Simulation summary

Task: estimate the DFT (r2SCAN) result for an O atom (bonded to 1 In and 2 Ga; 3.73 Å from the defect) at interstitial H (charge -1; as a hydroxyl; nearest metals Ga at 2.3 Å, In at 2.5 Å, In at 2.8 Å, In at 3.1 Å and In at 3.4 Å) in amorphous In-Ga oxide (In:Ga = 1:1) (remark: such values missed their lab check; a learned potential made the glass; metals trap two of the electrons, and in HSE06 such forms are almost never as stable as charge +1; includes a lasting rearrangement of the glass).
Answer: quadrupole coupling C_Q of ¹⁷O 6.28 MHz and field-gradient asymmetry η 0.19

Task: estimate the DFT (r2SCAN) result for an O atom (bonded to 3 In and 1 Zn; 3.20 Å from the defect) at an O vacancy holding one H (charge -1; as H on metal; the missing O was bonded to 2 In, 1 Ga and 1 Zn; nearest metals In at 1.6 Å, In at 2.0 Å, Zn at 2.2 Å, Ga at 3.3 Å and Ga at 3.4 Å) in non-crystalline InGaZnO4 (remark: such values missed their lab check; a learned potential made the glass; metals trap two of the electrons, and in HSE06 such forms are almost never as stable as charge +1).
Answer: quadrupole coupling C_Q of ¹⁷O 1.41 MHz and field-gradient asymmetry η 0.42

Task: estimate the DFT (r2SCAN) result for an O atom (bonded to 1 In, 1 Ga and 1 Zn at 1.85 to 2.10 Å) in amorphous mixed oxide of indium, gallium and zinc in the atomic proportions 5:1:3 (quenched sample no. 4, free of defects) (remark: such values missed their lab check; a learned potential made the glass).
Answer: quadrupole coupling C_Q of ¹⁷O 4.65 MHz and field-gradient asymmetry η 0.74

Q: What does LAK on r²SCAN geometries give for an O atom (bonded to 1 Ga and 3 Zn; 2.62 Å from the defect) at an O vacancy holding one H (charge -1; as H on metal; the missing O was bonded to 4 Zn; nearest metals Zn at 1.4 Å, Zn at 1.6 Å, Zn at 1.8 Å, Zn at 2.2 Å and Zn at 3.6 Å) in a-Ga-Zn-O (cation ratio Ga:Zn = 1:5) (remark: such values missed their lab check; a learned potential made the glass; metals trap two of the electrons, and in HSE06 such forms are almost never as stable as charge +1)?
A: The quadrupole coupling C_Q of ¹⁷O is -2.93 MHz.

Task: estimate the LAK on r²SCAN geometries result for an O atom (bonded to 4 Zn; 3.45 Å from the defect) at interstitial H (charge -1; as a hydroxyl; nearest metals Zn at 2.3 Å, In at 2.6 Å, In at 2.8 Å, Zn at 2.9 Å and In at 2.9 Å) in amorphous mixed oxide of indium, gallium and zinc in the atomic proportions 5:1:6 (remark: such values missed their lab check; a learned potential made the glass; it may ionize in a larger cell; metals trap two of the electrons, and in HSE06 such forms are almost never as stable as charge +1).
Answer: quadrupole coupling C_Q of ¹⁷O 2.87 MHz

Q: What does DFT (r2SCAN) give for an O atom (bonded to 2 Ga and 1 Zn; to 1 In, 1 Ga and 1 Zn without the defect; 3.40 Å from the defect) at an O vacancy holding one H (charge -1; as H on metal; the missing O was bonded to 1 In, 2 Ga and 1 Zn; nearest metals Zn at 1.5 Å, Ga at 1.8 Å, Ga at 2.1 Å, Zn at 2.6 Å and In at 3.6 Å) in amorphous mixed oxide of indium, gallium and zinc in the atomic proportions 2:3:1 (remark: such values missed their lab check; a learned potential made the glass; metals trap two of the electrons, and in HSE06 such forms are almost never as stable as charge +1)?
A: The quadrupole coupling C_Q of ¹⁷O is 5.00 MHz and the field-gradient asymmetry η is 0.28.

Q: What does DFT (r2SCAN) give for an O atom (bonded to 2 Ga and 1 Zn; 3.13 Å from the defect) at interstitial H (charge +1; as a hydroxyl; nearest metals Ga at 2.4 Å, In at 2.5 Å, Zn at 2.8 Å, Ga at 2.9 Å and In at 3.4 Å) in amorphous mixed oxide of indium, gallium and zinc in the atomic proportions 2:2:1 (remark: such values missed their lab check; a learned potential made the glass)?
A: The quadrupole coupling C_Q of ¹⁷O is 5.40 MHz and the field-gradient asymmetry η is 0.43.

Q: What does HSE06 on r²SCAN geometries give for an O atom (bonded to 2 In and 2 Zn; 3.64 Å from the defect) at an O vacancy (charge +2; the missing O was bonded to 2 In and 1 Zn; nearest metals In at 2.1 Å, In at 2.4 Å, Zn at 2.7 Å, Ga at 3.1 Å and Zn at 3.4 Å) in amorphous mixed oxide of indium, gallium and zinc in the atomic proportions 2:1:2 (remark: such values missed their lab check; a learned potential made the glass; the sign means little, as η is near 1)?
A: The quadrupole coupling C_Q of ¹⁷O is 2.86 MHz.

Q: What does HSE06 on r²SCAN geometries give for an O atom (bonded to 3 In and 1 Zn; 3.18 Å from the defect) at an O vacancy (charge 0; the missing O was bonded to 1 In and 2 Ga; nearest metals Ga at 1.5 Å, In at 1.7 Å, Ga at 2.9 Å, In at 3.0 Å and Zn at 3.2 Å) in amorphous In-Ga-Zn oxide (In:Ga:Zn = 4:2:3) (remark: such values missed their lab check; a learned potential made the glass)?
A: The quadrupole coupling C_Q of ¹⁷O is -2.75 MHz.

Task: estimate the HSE06 on r²SCAN geometries result for an O atom (bonded to 4 In at 2.15 to 2.27 Å) in non-crystalline In2O3 (quenched sample no. 3, free of defects) (remark: such values missed their lab check; a learned potential made the glass).
Answer: quadrupole coupling C_Q of ¹⁷O -1.81 MHz

Q: What does HSE06 on r²SCAN geometries give for an O atom (bonded to 2 In and 1 Zn; to 2 In, 1 Ga and 1 Zn without the defect; 3.82 Å from the defect) at interstitial H (charge +1; as a hydroxyl; nearest metals In at 2.5 Å, Ga at 2.7 Å, In at 2.7 Å, In at 2.8 Å and In at 3.1 Å) in amorphous mixed oxide of indium, gallium and zinc in the atomic proportions 2:1:1 (remark: such values missed their lab check; a learned potential made the glass)?
A: The quadrupole coupling C_Q of ¹⁷O is 4.83 MHz.

Task: estimate the HSE06 on r²SCAN geometries result for an O atom (bonded to 3 In and 1 Zn; 2.37 Å from the defect) at an O vacancy holding one H (charge -1; as H on metal; the missing O was bonded to 3 In and 1 Zn; nearest metals In at 1.7 Å, In at 2.3 Å, In at 2.5 Å, In at 2.5 Å and Zn at 3.5 Å) in amorphous In-Zn oxide (In:Zn = 1:1) (remark: such values missed their lab check; a learned potential made the glass; it may ionize in a larger cell; metals trap two of the electrons, and in HSE06 such forms are almost never as stable as charge +1).
Answer: quadrupole coupling C_Q of ¹⁷O -2.81 MHz

Q: What does DFT (r2SCAN) give for an O atom (bonded to 1 In and 2 Ga; 3.64 Å from the defect) at interstitial H (charge +1; as a hydroxyl; nearest metals In at 2.6 Å, Zn at 2.7 Å, In at 2.7 Å, Ga at 2.7 Å and In at 2.8 Å) in amorphous mixed oxide of indium, gallium and zinc in the atomic proportions 3:1:1 (remark: such values missed their lab check; a learned potential made the glass)?
A: The quadrupole coupling C_Q of ¹⁷O is 6.08 MHz and the field-gradient asymmetry η is 0.53.

Q: What does LAK on r²SCAN geometries give for an O atom (bonded to 2 In and 2 Zn; 2.74 Å from the defect) at an O vacancy holding one H (charge +1; as H on metal; the missing O was bonded to 3 In and 1 Zn; nearest metals Zn at 2.1 Å, In at 2.1 Å, In at 2.6 Å, In at 3.1 Å and In at 3.2 Å) in a-In-Zn-O (cation ratio In:Zn = 1:2) (remark: such values missed their lab check; a learned potential made the glass)?
A: The quadrupole coupling C_Q of ¹⁷O is 2.32 MHz.

Q: What does HSE06 on r²SCAN geometries give for an O atom (bonded to 3 Ga at 1.85 to 1.92 Å) in amorphous In-Ga oxide (In:Ga = 1:5) (defect-free, quenched sample 2) (remark: such values missed their lab check; a learned potential made the glass)?
A: The quadrupole coupling C_Q of ¹⁷O is 4.12 MHz.

Q: What does r²SCAN with semicore states give for an O atom (bonded to 3 In at 2.06 to 2.11 Å) in amorphous mixed oxide of indium, gallium and zinc in the atomic proportions 1:2:1 (quenched sample no. 1, free of defects) (remark: such values missed their lab check; a learned potential made the glass)?
A: The quadrupole coupling C_Q of ¹⁷O is 5.78 MHz.

Q: What does LAK on r²SCAN geometries give for an O atom (neighbours Ga at 1.97 Å (which has 5 O), Zn at 2.01 Å (4 O), In at 2.06 Å (5 O), In at 2.27 Å (6 O); 3.12 Å from the defect) at interstitial H (charge -1; as H on metal; nearest metals Ga at 1.8 Å, In at 2.0 Å, Zn at 2.4 Å, In at 2.5 Å and Ga at 2.8 Å) in amorphous In-Ga-Zn oxide (In:Ga:Zn = 3:2:1) (remark: such values missed their lab check; a learned potential made the glass; usually not the lowest form at this charge; includes a lasting rearrangement of the glass)?
A: The quadrupole coupling C_Q of ¹⁷O is -2.72 MHz and the field-gradient asymmetry η is 0.77.

Q: What does HSE06 on r²SCAN geometries give for an O atom (bonded to 2 In and 2 Zn at 2.05 to 2.26 Å) in a-In-Zn-O (cation ratio In:Zn = 2:1) (quenched sample no. 2, free of defects) (remark: such values missed their lab check; a learned potential made the glass)?
A: The quadrupole coupling C_Q of ¹⁷O is -2.91 MHz.

Task: estimate the r²SCAN with semicore states result for an O atom (bonded to 2 Ga and 1 Zn at 1.85 to 2.05 Å) in amorphous Ga-Zn oxide (Ga:Zn = 2:1) (defect-free, quenched sample 2) (remark: such values missed their lab check; a learned potential made the glass).
Answer: quadrupole coupling C_Q of ¹⁷O 5.01 MHz

Task: estimate the HSE06 on r²SCAN geometries result for an O atom (bonded to 2 Ga and 1 Zn at 1.85 to 2.05 Å) in a-Ga-Zn-O (cation ratio Ga:Zn = 1:2) (quenched sample no. 2, free of defects) (remark: such values missed their lab check; a learned potential made the glass).
Answer: quadrupole coupling C_Q of ¹⁷O 5.76 MHz

Task: estimate the HSE06 on r²SCAN geometries result for an O atom (bonded to 3 In and 1 Zn; 2.95 Å from the defect) at an O vacancy holding one H (charge +1; as H on metal; the missing O was bonded to 1 Ga and 2 Zn; nearest metals Zn at 1.7 Å, Zn at 1.8 Å, Ga at 2.6 Å, Zn at 3.1 Å and Ga at 3.2 Å) in amorphous mixed oxide of indium, gallium and zinc in the atomic proportions 1:1:2 (remark: such values missed their lab check; a learned potential made the glass).
Answer: quadrupole coupling C_Q of ¹⁷O 3.69 MHz

Task: estimate the LAK on r²SCAN geometries result for an O atom (bonded to 4 In; 3.14 Å from the defect) at an O vacancy (charge 0; the missing O was bonded to 2 In and 1 Ga; nearest metals In at 1.7 Å, In at 1.7 Å, Ga at 2.6 Å, Ga at 3.1 Å and Ga at 3.3 Å) in amorphous In-Ga oxide (In:Ga = 2:1) (remark: such values missed their lab check; a learned potential made the glass; it may ionize in a larger cell).
Answer: quadrupole coupling C_Q of ¹⁷O 2.38 MHz

Task: estimate the LAK on r²SCAN geometries result for an O atom (bonded to 4 Ga; to 3 Ga without the defect; 3.41 Å from the defect) at an O vacancy holding one H (charge -1; as H on metal; the missing O was bonded to 3 Ga; nearest metals Ga at 1.5 Å, Ga at 1.7 Å, Ga at 1.9 Å, Ga at 3.3 Å and Ga at 3.5 Å) in a-Ga-Zn-O (cation ratio Ga:Zn = 5:1) (remark: such values missed their lab check; a learned potential made the glass; metals trap two of the electrons, and in HSE06 such forms are almost never as stable as charge +1).
Answer: quadrupole coupling C_Q of ¹⁷O -1.60 MHz

Task: estimate the LAK on r²SCAN geometries result for an O atom (bonded to 2 In and 2 Zn; 2.89 Å from the defect) at an O vacancy holding one H (charge +1; as H on metal; the missing O was bonded to 3 In and 1 Ga; nearest metals In at 2.2 Å, In at 2.3 Å, Zn at 2.8 Å, In at 2.8 Å and Ga at 3.3 Å) in amorphous mixed oxide of indium, gallium and zinc in the atomic proportions 4:1:1 (remark: such values missed their lab check; a learned potential made the glass).
Answer: quadrupole coupling C_Q of ¹⁷O 1.32 MHz

Task: estimate the LAK on r²SCAN geometries result for an O atom (bonded to 3 Ga at 1.85 to 1.94 Å) in amorphous mixed oxide of indium, gallium and zinc in the atomic proportions 1:4:1 (quenched sample no. 1, free of defects) (remark: such values missed their lab check; a learned potential made the glass).
Answer: quadrupole coupling C_Q of ¹⁷O 4.74 MHz

Task: estimate the HSE06 on r²SCAN geometries result for an O atom (bonded to 1 In, 1 Ga and 2 Zn; 3.04 Å from the defect) at interstitial H (charge -1; as H on metal; nearest metals Zn at 1.7 Å, Zn at 1.7 Å, Ga at 2.6 Å, Zn at 2.7 Å and Ga at 3.0 Å) in amorphous mixed oxide of indium, gallium and zinc in the atomic proportions 1:3:6 (remark: such values missed their lab check; a learned potential made the glass; usually not the lowest form at this charge).
Answer: quadrupole coupling C_Q of ¹⁷O -1.35 MHz

Task: estimate the HSE06 on r²SCAN geometries result for an O atom (neighbours Ga at 1.84 Å (which has 4 O), Zn at 1.95 Å (4 O), In at 2.19 Å (6 O); 3.5 Å from the defect) at an O vacancy holding one H (charge -1; as H on metal; the missing O was bonded to 1 In, 1 Ga and 2 Zn; nearest metals In at 1.9 Å, Ga at 1.9 Å, Zn at 2.4 Å, Zn at 2.4 Å and Zn at 3.4 Å) in amorphous mixed oxide of indium, gallium and zinc in the atomic proportions 2:1:3 (remark: such values missed their lab check; a learned potential made the glass; it may ionize in a larger cell; metals trap two of the electrons, and in HSE06 such forms are almost never as stable as charge +1).
Answer: quadrupole coupling C_Q of ¹⁷O 4.27 MHz and field-gradient asymmetry η 0.64

Task: estimate the DFT (r2SCAN) result for an O atom (bonded to 3 In; 2.32 Å from the defect) at interstitial H (charge -1; as a hydroxyl; nearest metals In at 2.6 Å, Ga at 2.6 Å, Ga at 2.8 Å, In at 2.8 Å and In at 3.1 Å) in amorphous mixed oxide of indium, gallium and zinc in the atomic proportions 10:1:1 (remark: such values missed their lab check; a learned potential made the glass; it may ionize in a larger cell; metals trap two of the electrons, and in HSE06 such forms are almost never as stable as charge +1; includes a lasting rearrangement of the glass; the sign means little, as η is near 1).
Answer: quadrupole coupling C_Q of ¹⁷O -3.94 MHz and field-gradient asymmetry η 0.97

Task: estimate the LAK on r²SCAN geometries result for an O atom (bonded to 1 In and 3 Zn; 3.86 Å from the defect) at interstitial H (charge -1; as H on metal; nearest metals Zn at 1.7 Å, Zn at 1.8 Å, Zn at 2.4 Å, Zn at 2.6 Å and Zn at 2.6 Å) in amorphous mixed oxide of indium, gallium and zinc in the atomic proportions 1:1:4 (remark: such values missed their lab check; a learned potential made the glass; usually not the lowest form at this charge).
Answer: quadrupole coupling C_Q of ¹⁷O -3.05 MHz

Task: estimate the DFT (r2SCAN) result for an O atom (bonded to 3 Ga; 3.62 Å from the defect) at an O vacancy (charge 0; the missing O was bonded to 3 Ga; nearest metals Ga at 1.6 Å, Ga at 1.6 Å, Ga at 3.0 Å, Ga at 3.1 Å and Ga at 3.8 Å) in non-crystalline Ga2O3 (remark: such values missed their lab check; a learned potential made the glass).
Answer: quadrupole coupling C_Q of ¹⁷O 4.00 MHz and field-gradient asymmetry η 0.69